Simulation summary

[WOF$_{6}$]2− in water, pentagonal bipyramid, 2S+1 = 1; B3LYP-D4/C-PCM with no outer waters; d$_{min}$(W–F): 1.976 Å; largest tungsten–fluorine bond distance: 2.008 Å; bond distance between tungsten and the oxo oxygen: 1.726 Å